Calculated properties

* UBi₂O₆ (space group P3̄m1): PBEsol+SOC calculated band gap 1.38 eV
* Hf3Nb3Pt2 (space group Pmm2): r2SCAN+SOC calculated band gap 0.00 eV
* SnC₆Si (space group Amm2), +2% uniaxial strain along [010], other dimensions held: mBEEF calculated band gap 0.00 eV
* HfSi₃S₈ (space group C2/m): HSE06@PBE calculated band gap 1.18 eV